Simulation summary

Calculations on a P dopant on a N site (P_N) in wurtzite gallium mononitride in P6₃mc, No. 186 (charge +1, spin 1/2, about C1 symmetry, nucleus: Ga with 3 N at 1.90 to 1.92 Å and 1 P at 2.29 Å, 2.29 Å from the atom with the most spin) with PBEsol on HSE06 geometries (remark: the isotropic part lacks core polarization) yield an A_iso(⁶⁹Ga) of -37.8 MHz and an axial hyperfine coupling constant b of ⁶⁹Ga (with A∥ = a + 2b) of 16.5 MHz.